Formula  Space group  Functional  Barrier to sliding [meV/Å²]  Barrier to sliding, at the harder gap if there are two [meV/Å²]
ZrTe2  No. 165  r²SCAN+rVV10  0.40  0.40